DFT results

crystal	space group	system	theory	remark	result
a free-standing (110) film of 3 cation layers cut from rutile (P42/mnm) TiO2	-	bare	r2SCAN+rVV10	not checked against measurements; these methods wrongly put other TiO2 phases below rutile	energy difference ΔE relative to the bulk tetragonal rutile (P42/mnm) phase 465.8 meV per cation
Sc3P	Pnma	r2SCAN-relaxed structure, c < a < b	HSE06	-	Sharvin conductance per unit area through the (111) plane 0.0933 ×10¹⁵ S/m²
short-circuited metal-insulator-metal stack (metal: W(110), insulator: wurtzite AlN(0001))	-	8 cation planes thick, bcc W strained to fit the film, abrupt single-domain model, polarized from bottom to top, with one N moved from the film's outermost layer into the electrode at the top interface, one per 42 Å², neutral cell	PBEsol on r2SCAN+rVV10 geometries	not checked against measurements	film-to-electrode N transfer energy ΔE 2.85 eV
C6* (chain) → 2 CCC* on Si-terminated Mo3Si(110)	-	chain-C6: a chain of bare carbon atoms	harmonic transition-state theory on r2SCAN+rVV10//rev-vdW-DF2	the same calculation in rev-vdW-DF2 missed its lab check on barriers; a much lower path may exist	decadic logarithm of the forward rate coefficient in s⁻¹ at 200 °C -10.1; decadic logarithm of the forward rate coefficient in s⁻¹ at 300 °C -5.8; decadic logarithm of the forward rate coefficient in s⁻¹ at 400 °C -2.8; log₁₀(k_−1/s⁻¹), reverse step, per site with θ = 1 for each reacting adsorbate, T = 300 °C 0.1
AlMe3 adsorbed on Si(100)-(2×1), with one NH2 and one H on each dimer, and every NH2 on the same side of the row	-	molecular adsorption, coverage 0.85 nm⁻²	HSE06-D3//r2SCAN+rVV10	not checked against measurements; counts from the monomer, though the vapour can be largely dimers	adsorbate binding energy Eb (more negative = stronger binding) -1.42 eV
a-In–Ga–Zn–O with cation ratio In:Ga:Zn = 1:4:1	-	H atom (neighbours Ga at 1.57 Å (which has 4 O); nearest O at 2.47 and 2.63 Å) at an O vacancy holding one H (charge 0; as H on metal; the missing O was bonded to 2 Ga; nearest metals Ga at 1.8 Å, Ga at 2.5 Å, Zn at 2.7 Å, Ga at 2.8 Å and Zn at 3.0 Å)	r2SCAN	not checked against measurements; a learned potential made the glass; this form is never the stable one in HSE06	¹H isotropic hyperfine coupling constant 9 MHz; ¹H hyperfine coupling tensor principal component (smallest in magnitude) 7.3 MHz; principal value of A(¹H) with the second-largest magnitude 7.6 MHz; ¹H HFCC (largest-magnitude principal component) 12.0 MHz
Zr(NMe2)4 adsorbed on bare CoSi2(111), ending in a Si-Co-Si trilayer	-	molecular adsorption, coverage 0.91 nm⁻²	r2SCAN+rVV10	-	adsorbate charge state from Bader charge analysis (net charge, electron gain negative) -0.73 e; adsorbate-induced work function change -2.02 eV
gas-phase reaction WBr5 + H2 → WHBr4 + HBr	-	-	ωB97M-V//PBE0-D3(BJ)	not checked against measurements; spin-orbit coupling is treated only roughly	enthalpy change of the reaction at 298 K 67.0 kJ/mol; Gibbs free energy of reaction at 298 K and 1 bar 54 kJ/mol; Gibbs free energy of reaction at 500 K and 1 bar 46 kJ/mol; Gibbs free energy of reaction at 700 K and 1 bar 39 kJ/mol
OH-terminated amorphous Al2O3 (7.2 OH nm⁻²)	-	reaction O-H* + HfCl4 → O-HfCl3* + HCl, surface cell area 1.11 nm²	ωB97M-V//r2SCAN+rVV10	r2SCAN+rVV10 missed its lab check on barriers; one patch of a glass that a learned potential made; other bonds change too; the saddle may be that of another motion; the slab has a lower form	ETS relative to the separated reactants -1.92 eV
a-In–Ga–Zn–O with cation ratio In:Ga:Zn = 1:3:2	-	O atom (bonded to 3 Ga; 2.82 Å from the defect) at an O vacancy holding one H (charge +1; as H on metal; the missing O was bonded to 2 Ga and 1 Zn; nearest metals Ga at 1.7 Å, Zn at 1.9 Å, Ga at 2.1 Å, Ga at 2.9 Å and In at 3.5 Å)	LAK on r2SCAN geometries	such values missed their lab check; a learned potential made the glass	C_Q (e²qQ/h) of ¹⁷O 5.19 MHz
interstitial H near the a-Al2O3/a-SiO2 interface	-	d = 0.3 Å from interface 2 into a-SiO2, bonding: 1 O (q = +1), 1 Al (q = -1), EF = VBM of a-Al2O3, reference: molecular H2	HSE06	one site in one model; its depth differs with its charge; not checked against measurements	defect formation energy in charge state +1 -2.91 eV; defect formation energy in charge state -1 4.80 eV
a stack of MoS2, MoS2 and WS2 (bottom to top) in AbA CaC BcB stacking	-	sites lettered from the bottom, anions in capitals, strained to a common lattice	LDA	not checked against measurements; the LDA lacks long-range dispersion	interlayer binding energy per interface 12.63 meV Å⁻²
amorphous Ga-Zn mixed oxide with a molar Ga-to-Zn ratio of 1:2	-	Zn atom (bonded to 4 O; 2.21 Å from the defect) at an O vacancy (charge +2; the missing O was bonded to 4 Zn; nearest metals Zn at 2.2 Å, Zn at 2.6 Å, Zn at 3.0 Å, Ga at 3.1 Å and Zn at 3.2 Å)	r2SCAN	such values missed their lab check; a learned potential made the glass	⁶⁷Zn quadrupole coupling constant (C_Q) -20.6 MHz; η (EFG) 0.72
amorphous In-Zn mixed oxide with a molar In-to-Zn ratio of 2:1	-	O atom (bonded to 4 In; 3.16 Å from the defect) at an O vacancy (charge +2; the missing O was bonded to 4 In; nearest metals In at 2.0 Å, In at 2.1 Å, In at 2.3 Å, In at 2.6 Å and In at 3.4 Å)	r2SCAN	such values missed their lab check; a learned potential made the glass	C_Q (e²qQ/h) of ¹⁷O -2.16 MHz; η (EFG) 0.54
isolated neutral Mo–Cd atom pair	-	minimum-energy electronic state among those found	scalar-relativistic r2SCAN	-	splitting between the two lowest-energy electron configurations found (R = 1.8 Å) 0.01 eV; splitting between the two lowest-energy electron configurations found (R = 2 Å) 0.48 eV; splitting between the two lowest-energy electron configurations found (R = 2.2 Å) 0.88 eV
gaseous RuH2(CO)2⁺	-	doublet, rearranged, cation of: dicarbonyldihydridoruthenium	ωB97X-D3(BJ)	-	closest Ru-H distance 1.631 angstrom; closest Ru-C distance 2.006 angstrom